Computed values

trigonal NbTa2Ti3C6 [P3m1], +2.4% biaxial strain in (0001), no Poisson relaxation / PBE / near-Fermi-level density of states (DOS, window half-width ≈ 0.4 eV): 0.301 states/eV per atom
rhombohedral Sn6Cu5Co [R-3], +3% biaxial strain in (0001), no Poisson relaxation / PBE / near-Fermi-level density of states (DOS, window half-width ≈ 0.4 eV): 0.517 states/eV per atom / ΔE vs. the undeformed cell: 17.45 meV/atom / mean in-plane stress (negative in compression): 4.971 GPa